crystal; space group; functional; elastic tensor component C44 [GPa]; Poisson's ratio (Voigt–Reuss–Hill average); aggregate compressional wave velocity VP [km/s]; polycrystalline shear wave velocity [km/s]; Debye temperature from elastic wave velocities [K]
ordered Cd₀.₂Zn₀.₈S; I4̄m2; PET-OMAD-S (machine-learned potential); 39.93; 0.322; 5.035; 2.579; 315.6